Simulation summary

Ni4InSb (Cmcm), (010) surface, 8.7 Å film by DFT (PBEsol) => work function 4.12 eV
Ni3Si (I4/mmm), (100) surface, 3.5 Å film by HSE03 => work function 4.66 eV
(110) VFeGa surface (I4mm), 10.0 Å film by HSE06 hybrid DFT => work function 4.60 eV
(101) CaSc₂In₃ surface (P4/mmm), 13.6 Å film by r²SCAN+D3(BJ)-ATM => work function 3.48 eV
(101̄0) Rh₂Al₃ surface (P3̄m1), 10.8 Å film by HISS => work function 4.44 eV
(110) Ba₂Mg₃Pt₂ surface (C2/m), 8.0 Å film by WC => work function 2.45 eV
(100) RhPtNi₂ surface (I4̄m2), 7.3 Å film by TASK => work function 4.66 eV
(112̄0) SrPdSb surface (P6₃/mmc), 6.7 Å film by r2SCAN meta-GGA => work function 3.73 eV
(101̄0) AuPd₂InSn₂ surface (P3̄m1), 15.9 Å film by optB88-vdW (remark: doubtful: the cells may differ in a second way, such as a distortion that only some of them made, so their differences needn't come from the stated change) => work function 4.78 eV
(110) MgZrPd₂ surface (Fm3̄m), 9.2 Å film by DFT (PBEsol) => work function 3.98 eV
Ti₂Pd₂Ag, (100) slab, about 15 Å thick (on the ordered crystal's own axes) by HISS (remark: doubtful: the cells may be in different spin or electronic states, so their differences needn't come from the stated change) => work function 4.14 eV
LaRu2Si2N (I4/mmm), (100) surface, 6.1 Å film by HSE06 hybrid DFT => work function 4.34 eV
ZrMo₂Se₄Te₂ (Cm), two-dimensional (2D) nanosheet, 2 layers by vdW-DF3-opt1 (remark: doubtful) => work function 5.13 eV
(110) TiNi₄Al₅ surface (P4/mmm), 4.0 Å film by DFT (PBEsol) => work function 4.62 eV
(112̄0) HfPdNiAl surface (P3̄m1), 10.4 Å film by r2SCAN meta-GGA => work function 4.41 eV
Mn₃N₂, (101) slab, about 11 Å thick, with Co for the outermost Mn by DFT (PBEsol) (remark: doubtful) => work function 4.87 eV
(112̄0) NiCu₅ surface (P3̄m1), 5.0 Å film by r²SCAN+rVV10 => work function 4.46 eV
(110) V₂Mo surface (I4/mmm), 12.8 Å film by r²SCAN+SOC => work function 4.77 eV
(001) Nb₂O₂F₃ surface (C2/c), 13.4 Å film by DFT (PBEsol) => work function 4.13 eV
(110) RuPd₅GeSi₂ surface (Amm2), 6.9 Å film by rev-vdW-DF2 => work function 4.70 eV
GdSi, (010) slab, about 8 Å thick by HSE06 hybrid DFT => work function 3.24 eV
(112̄0) Cr₂AlC surface (R3̄m), 4.2 Å film by DFT-LDA => work function 4.12 eV
(101) TiAu₄ surface (I4/m), 16.9 Å film by r2SCAN meta-GGA => work function 5.07 eV
ZrS₃, chlorine atom occupying a sulfur lattice site (3-fold site) in a sheet, 8.33% Cl by DFT (PBEsol) (remark: doubtful) => work function 5.68 eV